Q: What does r2SCAN meta-GGA give for La₄Pt₂AuPb [Pmm2, no. 25]?
A: The Pt–neighbour distance averaged over the 9 closest atoms is 3.197 Å.